Simulation summary

compound  symmetry  method  remark  result
SnGeTe₃  #46  MACE-MPA-0 (machine-learned potential)  doubtful: it relaxed to a cell whose proportions differ from the given one's by over 8%  lowest optical phonon at the zone centre (negative if imaginary) -26.32 cm⁻¹
TiCu₂Al  #225  r²SCAN+rVV10  -  density of states within about 0.4 eV of the Fermi level 0.421 states/eV per atom